Relaxed structures from a DFT study of SiH3SiH2 adsorbed on Ru/Si-terminated CsCl-type RuSi(110) precovered with 13.4 O per nm²

They can include metastable forms and reference structures, such as a clean host or a free molecule. Learned potentials proposed many of the starting structures, and made any amorphous part.

A slab (H5O13Ru32Si34), relaxed in rev-vdW-DF2 with the first 32 atoms held:
84
Lattice="10.1525 0 0 -3.3842 9.5719 0 0 0 25" pbc="T T F"
Ru 0.846 1.196 6
Si 3.384 1.196 6
Ru 5.922 1.196 6
Si 8.46 1.196 6
Si 0 3.59 6
Ru 2.538 3.59 6
Si 5.076 3.59 6
Ru 7.614 3.59 6
Ru -0.846 5.982 6
Si 1.692 5.982 6
Ru 4.23 5.982 6
Si 6.768 5.982 6
Si -1.692 8.375 6
Ru 0.846 8.375 6
Si 3.384 8.375 6
Ru 5.922 8.375 6
Si 0 0 8.072
Ru 2.538 0 8.072
Si 5.076 0 8.072
Ru 7.614 0 8.072
Ru -0.846 2.393 8.072
Si 1.692 2.393 8.072
Ru 4.23 2.393 8.072
Si 6.768 2.393 8.072
Si -1.692 4.786 8.072
Ru 0.846 4.786 8.072
Si 3.384 4.786 8.072
Ru 5.922 4.786 8.072
Ru -2.538 7.179 8.072
Si 0 7.179 8.072
Ru 2.538 7.179 8.072
Si 5.076 7.179 8.072
Ru 5.976 1.198 10.016
Ru 2.499 3.556 10.022
Ru 7.612 3.6 10.037
Ru -0.848 5.984 10.035
Ru 0.861 8.375 10.013
Ru 0.786 1.147 10.062
Si 3.45 1.19 10.144
Si 8.444 1.236 10.118
Si -0.03 3.608 10.109
Si 1.669 5.953 10.1
Ru 4.263 5.978 10.051
Ru 5.904 8.341 10.099
Si 5.122 3.619 10.185
Si 6.808 5.957 10.188
Si -1.62 8.365 10.155
Si 3.318 8.456 10.219
Ru 2.565 0.073 12.047
Ru 2.462 6.993 12.013
Ru -0.871 2.481 12.083
Ru 4.239 2.465 12.066
Ru 0.843 4.721 12.077
Ru -2.563 7.296 12.135
Si 4.744 7.392 12.053
Ru 7.889 0.178 12.246
Ru 5.958 4.799 12.225
Si 0.149 0.142 12.332
Si 1.898 2.53 12.683
O 2.656 8.913 13.003
O 7.547 2.042 13.066
O 0.785 6.47 13.099
O 5.857 6.716 13.082
O -0.755 4.172 13.16
Si -0.476 7.49 13.249
Si 4.819 0.385 13.314
O 1.026 1.254 13.446
Si 3.617 4.473 13.524
Si 7.996 4.951 13.624
O 3.32 6.032 13.693
Si 6.331 2.912 13.908
O 2.292 3.546 13.997
O 0.217 8.886 13.973
O -1.604 6.498 14.129
O 5.027 4.046 14.29
O 5.452 1.524 14.39
Si 5.307 9.286 14.63
O 7.422 3.902 14.782
H 6.707 8.755 14.808
H 8.723 1.089 15.226
H 2.518 7.916 15.706
Si 3.973 7.913 16.016
H 4.53 6.536 16.093
H 4.172 8.584 17.343

A slab (H5O13Ru32Si34), relaxed in rev-vdW-DF2 with the first 32 atoms held:
84
Lattice="10.1525 0 0 -3.3842 9.5719 0 0 0 25" pbc="T T F"
Ru 0.846 1.196 6
Si 3.384 1.196 6
Ru 5.922 1.196 6
Si 8.46 1.196 6
Si 0 3.59 6
Ru 2.538 3.59 6
Si 5.076 3.59 6
Ru 7.614 3.59 6
Ru -0.846 5.982 6
Si 1.692 5.982 6
Ru 4.23 5.982 6
Si 6.768 5.982 6
Si -1.692 8.375 6
Ru 0.846 8.375 6
Si 3.384 8.375 6
Ru 5.922 8.375 6
Si 0 0 8.072
Ru 2.538 0 8.072
Si 5.076 0 8.072
Ru 7.614 0 8.072
Ru -0.846 2.393 8.072
Si 1.692 2.393 8.072
Ru 4.23 2.393 8.072
Si 6.768 2.393 8.072
Si -1.692 4.786 8.072
Ru 0.846 4.786 8.072
Si 3.384 4.786 8.072
Ru 5.922 4.786 8.072
Ru -2.538 7.179 8.072
Si 0 7.179 8.072
Ru 2.538 7.179 8.072
Si 5.076 7.179 8.072
Ru 5.953 1.191 10.035
Ru 2.509 3.559 10.042
Ru 7.619 3.604 10.048
Ru -0.834 5.989 10.03
Ru 4.241 5.991 10.046
Ru 0.866 8.359 10.021
Ru 0.795 1.145 10.055
Si 3.446 1.181 10.141
Si 8.444 1.245 10.112
Si -0.017 3.601 10.091
Si 1.686 5.961 10.13
Si 6.812 5.962 10.141
Ru 5.902 8.343 10.081
Si 5.089 3.59 10.157
Si -1.628 8.346 10.154
Si 3.326 8.431 10.227
Ru 2.542 0.058 12.032
Ru 4.168 2.434 12.127
Ru -0.796 2.474 12.089
Ru 0.787 4.755 12.118
Ru 5.977 4.786 12.148
Ru 2.438 7.015 12.123
Ru 7.545 7.259 12.108
Si 4.739 7.355 12.053
Ru 7.929 0.145 12.23
Si 0.165 0.094 12.351
Si 1.832 2.522 12.811
O 2.649 8.972 13.01
O 7.727 1.96 13.146
O 0.666 6.536 13.076
O 5.798 6.665 13.13
O -0.836 4.198 13.152
O 4.287 4.184 13.207
Si 4.779 0.403 13.252
Si -0.577 7.546 13.282
O 1.015 1.2 13.514
Si 2.878 4.936 13.534
Si 6.488 2.917 13.644
Si 7.914 4.994 13.617
O 0.192 8.942 13.978
O 1.928 3.671 14.095
O 5.374 1.741 14.183
O 3.016 6.377 14.165
O -1.677 6.515 14.163
Si 5.363 9.26 14.661
O 7.23 3.953 14.764
H 6.673 8.552 14.872
H 8.971 1.073 15.183
H 2.401 8.496 15.875
Si 3.841 8.264 16.169
H 4.155 6.836 16.438
H 4.181 9.055 17.4

A slab (H5O13Ru32Si34), relaxed in rev-vdW-DF2 with the first 32 atoms held:
84
Lattice="10.1525 0 0 -3.3842 9.5719 0 0 0 25" pbc="T T F"
Ru 0.846 1.196 6
Si 3.384 1.196 6
Ru 5.922 1.196 6
Si 8.46 1.196 6
Si 0 3.59 6
Ru 2.538 3.59 6
Si 5.076 3.59 6
Ru 7.614 3.59 6
Ru -0.846 5.982 6
Si 1.692 5.982 6
Ru 4.23 5.982 6
Si 6.768 5.982 6
Si -1.692 8.375 6
Ru 0.846 8.375 6
Si 3.384 8.375 6
Ru 5.922 8.375 6
Si 0 0 8.072
Ru 2.538 0 8.072
Si 5.076 0 8.072
Ru 7.614 0 8.072
Ru -0.846 2.393 8.072
Si 1.692 2.393 8.072
Ru 4.23 2.393 8.072
Si 6.768 2.393 8.072
Si -1.692 4.786 8.072
Ru 0.846 4.786 8.072
Si 3.384 4.786 8.072
Ru 5.922 4.786 8.072
Ru -2.538 7.179 8.072
Si 0 7.179 8.072
Ru 2.538 7.179 8.072
Si 5.076 7.179 8.072
Ru 0.835 1.188 10.048
Ru 2.554 3.565 10.036
Ru 7.612 3.579 10.045
Ru -0.823 6.023 10.044
Ru 4.256 5.969 10.025
Ru 5.918 8.364 10.033
Si 3.326 1.194 10.105
Ru 5.95 1.226 10.085
Si 8.492 1.159 10.137
Si 1.728 5.93 10.138
Si 6.788 5.993 10.133
Si -1.711 8.39 10.088
Ru 0.878 8.445 10.058
Si 0.004 3.582 10.152
Si 5.006 3.63 10.231
Si 3.431 8.328 10.155
Si 6.489 2.657 12.047
Ru 2.484 7.157 12.03
Ru 7.499 0.033 12.129
Ru -0.814 2.334 12.137
Ru 0.791 4.823 12.122
Ru 6.058 4.939 12.14
Ru -2.525 7.249 12.113
Ru -0.902 9.499 12.086
Ru 4.191 2.063 12.217
Si 1.655 9.405 12.354
Si -0.071 7.001 12.777
O 4.279 4.084 13.021
O 7.519 1.881 13.096
O 5.907 6.777 13.071
O 2.443 1.61 13.187
O -0.82 4.125 13.212
Si 2.914 4.937 13.233
O -2.538 8.958 13.156
Si 4.539 7.603 13.291
Si 8.161 5.21 13.547
O 0.865 8.246 13.495
Si 9.783 0.446 13.619
Si 1.114 2.474 13.637
O 3.483 6.407 13.975
O 1.823 3.942 14.144
O -1.11 6.535 14.074
O 6.84 4.643 14.196
O 5.144 8.991 14.168
Si 4.877 1.709 14.706
O 0.379 1.44 14.766
H 6.142 2.433 15.006
H 3.757 2.524 15.273
H 2.589 8.385 15.735
H 0.184 8.665 16.125
Si 1.503 9.353 16.061
H 5.189 0.375 17.405

A slab (H5O13Ru32Si34), relaxed in rev-vdW-DF2 with the first 32 atoms held:
84
Lattice="10.1525 0 0 -3.3842 9.5719 0 0 0 25" pbc="T T F"
Ru 0.846 1.196 6
Si 3.384 1.196 6
Ru 5.922 1.196 6
Si 8.46 1.196 6
Si 0 3.59 6
Ru 2.538 3.59 6
Si 5.076 3.59 6
Ru 7.614 3.59 6
Ru -0.846 5.982 6
Si 1.692 5.982 6
Ru 4.23 5.982 6
Si 6.768 5.982 6
Si -1.692 8.375 6
Ru 0.846 8.375 6
Si 3.384 8.375 6
Ru 5.922 8.375 6
Si 0 0 8.072
Ru 2.538 0 8.072
Si 5.076 0 8.072
Ru 7.614 0 8.072
Ru -0.846 2.393 8.072
Si 1.692 2.393 8.072
Ru 4.23 2.393 8.072
Si 6.768 2.393 8.072
Si -1.692 4.786 8.072
Ru 0.846 4.786 8.072
Si 3.384 4.786 8.072
Ru 5.922 4.786 8.072
Ru -2.538 7.179 8.072
Si 0 7.179 8.072
Ru 2.538 7.179 8.072
Si 5.076 7.179 8.072
Ru 0.859 1.213 10.02
Ru -0.838 5.966 9.994
Ru 4.219 6.029 9.996
Si 3.406 1.19 10.088
Ru 5.969 1.188 10.055
Si 8.545 1.182 10.137
Ru 7.633 3.495 10.127
Ru 2.481 3.629 10.095
Si 6.754 5.846 10.116
Si -1.701 8.271 10.091
Ru 0.932 8.34 10.146
Ru 5.901 8.376 10.067
Si -0.027 3.623 10.248
Si 4.926 3.614 10.174
Si 3.387 8.379 10.203
Si 1.716 5.986 10.263
Ru -1.067 9.5 11.903
Ru 4.163 2.143 12.039
Ru 7.652 6.994 11.989
Si 6.452 2.579 12.07
Ru 5.714 4.841 12.074
Ru 4.278 9.556 12.161
O 1.194 1.694 12.344
Ru 0.714 5.235 12.343
Ru 2.879 7.059 12.382
Si 5.322 7.36 12.354
Ru 9.196 2.239 12.541
Si 2.766 3.974 12.611
Si 1.248 8.877 12.6
O -1.135 4.229 12.793
O 3.844 5.167 13.04
O 9.334 0.377 13.177
O 4.996 0.758 13.242
O 7.34 1.909 13.278
Si -0.593 6.895 13.417
Si -2.865 9.021 13.49
Si 7.864 5.109 13.615
O 0.041 8.396 13.733
O 6.403 7.628 13.809
H 1.062 4.642 13.874
Si 1.366 1.92 14.012
O 2.757 2.828 13.95
O 6.479 4.492 14.086
Si 3.522 8.406 14.273
O -0.019 2.649 14.373
Si 1.882 6.157 14.403
O 1.327 0.368 14.635
O -1.417 6.113 14.655
H 2.618 9.284 15.066
H 4.553 7.897 15.224
H 2.755 5.323 15.275
H 0.955 6.854 15.345

A slab (O13Ru32Si32), relaxed in rev-vdW-DF2 with the first 32 atoms held:
77
Lattice="10.1525 0 0 -3.3842 9.5719 0 0 0 25" pbc="T T F"
Ru 0.846 1.196 6
Si 3.384 1.196 6
Ru 5.922 1.196 6
Si 8.46 1.196 6
Si 0 3.59 6
Ru 2.538 3.59 6
Si 5.076 3.59 6
Ru 7.614 3.59 6
Ru -0.846 5.982 6
Si 1.692 5.982 6
Ru 4.23 5.982 6
Si 6.768 5.982 6
Si -1.692 8.375 6
Ru 0.846 8.375 6
Si 3.384 8.375 6
Ru 5.922 8.375 6
Si 0 0 8.072
Ru 2.538 0 8.072
Si 5.076 0 8.072
Ru 7.614 0 8.072
Ru -0.846 2.393 8.072
Si 1.692 2.393 8.072
Ru 4.23 2.393 8.072
Si 6.768 2.393 8.072
Si -1.692 4.786 8.072
Ru 0.846 4.786 8.072
Si 3.384 4.786 8.072
Ru 5.922 4.786 8.072
Ru -2.538 7.179 8.072
Si 0 7.179 8.072
Ru 2.538 7.179 8.072
Si 5.076 7.179 8.072
Ru 5.942 1.214 10.014
Ru 2.505 3.553 10.022
Ru 7.609 3.593 10.039
Ru -0.857 5.984 10.047
Ru 4.261 5.974 10.049
Ru 0.859 8.368 10.012
Ru 0.791 1.151 10.055
Si 3.436 1.185 10.143
Si 8.448 1.244 10.09
Si -0.032 3.606 10.111
Si 1.678 5.949 10.108
Ru 5.916 8.336 10.084
Si 5.121 3.634 10.21
Si 6.807 5.958 10.204
Si -1.632 8.354 10.157
Si 3.3 8.44 10.2
Ru 2.562 0.065 12.046
Ru 2.46 6.974 12.031
Si 4.727 7.425 12.012
Ru 7.813 0.232 12.127
Ru 4.238 2.45 12.072
Ru 9.281 2.462 12.094
Ru 0.84 4.705 12.079
Ru 7.544 7.344 12.182
Si 0.138 0.17 12.255
Ru 5.959 4.814 12.262
Si 1.881 2.493 12.704
O 2.69 8.942 12.998
O 0.756 6.457 13.077
O 5.804 6.761 13.087
O 7.596 1.949 13.172
O -0.76 4.166 13.16
Si 4.808 0.366 13.299
Si -0.502 7.474 13.258
O 0.966 1.219 13.454
Si 3.627 4.453 13.566
Si 7.994 4.937 13.65
O 3.248 5.989 13.716
Si 6.34 2.918 13.899
O 2.367 3.438 14.034
O 0.224 8.865 13.966
O -1.61 6.484 14.157
O 5.376 1.565 14.337
O 5.067 4.098 14.309
O 7.448 3.867 14.799
